Computed values

compound & space group & case & functional & ΔE_f [eV] \\
\hline
BiInAu2 & Pm & neutral Bi-site vacancy, at the Bi-rich extreme & r2SCAN & 0.72 \\
RhFeNb6 & Pm-3 & neutral Rh-site vacancy, at the Rh-rich extreme & r2SCAN & 4.87 \\
Pt3Fe5 & Cmmm & neutral Fe-site vacancy, at the Fe-rich extreme & r2SCAN & 1.53 \\
MnSrLi3N3 & R-3 & neutral N-site vacancy, at the N-rich extreme & r2SCAN & 2.66 \\
V2Lu2O7 & P-1 & neutral vanadium-site vacancy, at the V-rich extreme & r²SCAN+U & 5.50 \\
GaCdAgTe3 & Cm & neutral Ag-site vacancy, at the Ag-rich extreme & r2SCAN & 0.33 \\
NbCuS2 & P63mc & neutral S-site vacancy, at the S-rich extreme & r2SCAN & 2.87 \\
L10 platinum manganese & - & neutral Mn-site vacancy, at the Mn-rich extreme & r2SCAN & 2.05 \\
SbAsSe3 & P21/c & neutral Se-site vacancy, at the Se-rich extreme & r²SCAN+rVV10 & 1.09 \\
Ba4Nb3O10 & I4/mmm & neutral O vacancy, O-rich & r2SCAN & 6.43 \\
CrGaTeO6 & P42nm & neutral O-site vacancy, at the O-rich extreme & r2SCAN & 3.22 \\
AlCsSiO4 & Pnma & neutral O-site vacancy, at the O-rich extreme & r2SCAN & 5.97 \\
TiCdLi2O4 & P4122 & neutral O-site vacancy, at the O-rich extreme & r2SCAN & 4.08 \\
stannite GaZn2CuSe4 & I-42m & neutral Se-site vacancy, at the Se-rich extreme & r2SCAN & 3.28 \\
cadmium orthostannate (Cd2SnO4) & Pbam & neutral O-site vacancy, at the O-rich extreme & r2SCAN & 3.18 \\
AgKTe & Pnma & neutral Te-site vacancy, at the Te-rich extreme & r²SCAN+rVV10 & 3.37 \\
AlTi2O5 & Cmcm & neutral O vacancy, O-rich & r2SCAN & 6.01 \\
GaHg2CuS4 & I-4 & neutral S-site vacancy, at the S-rich extreme & HSE06 & 2.00 \\
FeB-type titanium monosilicide & Pnma & neutral Ti-site vacancy, at the Ti-rich extreme & r2SCAN & 3.43 \\
InZnIr & Pmmm & neutral In-site vacancy, at the In-rich extreme & r2SCAN & 1.81 \\
chalcopyrite CuGaSe2 & I-42d & neutral Cu vacancy, Cu-rich & r²SCAN+rVV10 & 0.16 \\
CdTiB2O6 & R-3 & neutral O-site vacancy, at the O-rich extreme & r2SCAN & 6.09 \\
Pd6Ca2Sb & C2/m & neutral Ca-site vacancy, at the Ca-rich extreme & r2SCAN & 3.60 \\
LiNbO3-type zinc metatitanate & R3c & neutral Zn-site vacancy, at the Zn-rich extreme & r2SCAN & 5.88 \\
BeZnO2 & Pna21 & neutral Zn-site vacancy, at the Zn-rich extreme & r²SCAN+rVV10 & 6.28 \\
USrBa2O6 & R-3 & neutral O-site vacancy, at the O-rich extreme & r2SCAN & 4.97 \\
Sr2FeCrAsO3 & P4/nmm & neutral O vacancy, O-rich & r2SCAN & 5.12 \\
weberite cadmium pyroantimonate & - & neutral O-site vacancy, at the O-rich extreme & HSE06 & 3.13 \\
Ga11ZnHf4 & P4mm & neutral Hf-site vacancy, at the Hf-rich extreme & r2SCAN & 1.93 \\
alpha-germanium monoselenide & - & neutral Ge-site vacancy, at the Ge-rich extreme & r²SCAN+rVV10 & 1.35 \\
CuCd2GaS4 & I-42m & neutral Cu vacancy, Cu-rich & r2SCAN & 0.82 \\
GaIrMg2 & Fm-3m & neutral Mg-site vacancy, at the Mg-rich extreme & r2SCAN & -2.47 \\